Calculations on Fe2AuC (space group C2/m) with DFT (LDA) yield a density of states within about 0.4 eV of the Fermi energy of 0.756 states/eV per atom, a degree of spin polarisation around E_F of -60.96 % and a largest atomic spin magnetic moment of 1.665 Bohr magnetons. Calculations on the sodium lithium oxide NaLi2O9 (space group Imm2) with DFT (LDA) yield a density of states within about 0.4 eV of the Fermi energy of 0.229 states/eV per atom.